Q: What does r²SCAN give for LuO₁₂Y₇ (I2₁2₁2₁)?
A: The formation energy is -3.87 eV per atom.

Task: estimate the r²SCAN result for Ca₅Ir₂ (C2/c).
Answer: formation energy -0.35 eV per atom

Q: What does r²SCAN give for Ca₆GaN₅ (P6₃/mcm)?
A: The formation energy is -0.97 eV per atom.

Task: estimate the r2SCAN+rVV10 result for Sb4Te3 (R-3m).
Answer: formation energy -0.09 eV per atom

Task: estimate the r²SCAN result for Sr2HoSbO6 (P21/c).
Answer: formation energy -2.97 eV per atom

Task: estimate the r²SCAN result for thallium hexafluorosilicate (Tl₂SiF₆) (Fm3̄m).
Answer: formation energy -2.87 eV per atom

Q: What does r²SCAN give for cryolite-type Cl₆Na₃Sc?
A: The formation energy is -2.24 eV per atom.

Task: estimate the r2SCAN+U result for CaF₄Ni (C2/c).
Answer: formation energy -3.21 eV per atom

Task: estimate the r²SCAN result for ordered ZnSn₀.₅Si₀.₅N₂ (Pmn2₁).
Answer: formation energy -0.51 eV per atom

Q: What does r2SCAN+U give for CrO₆TeTm (P3̄1c)?
A: The formation energy is -2.44 eV per atom.

Task: estimate the r2SCAN+U result for Sr2MnZrO6 (Fm-3m).
Answer: formation energy -3.12 eV per atom

Q: What does r²SCAN give for NaO₆ScSi₂ (C2/c)?
A: The formation energy is -3.16 eV per atom.

Q: What does r2SCAN+U give for CoF₅Sr (C2/c)?
A: The formation energy is -3.06 eV per atom.

Task: estimate the r²SCAN result for LaGaIrO6 (P-31c).
Answer: formation energy -1.97 eV per atom

Task: estimate the r²SCAN result for dissakisite Al₂CaHLaMgO₁₃Si₃.
Answer: formation energy -3.17 eV per atom

Task: estimate the r2SCAN+rVV10 result for Ag₂SeSiTe₂ (Cmc2₁).
Answer: formation energy -0.12 eV per atom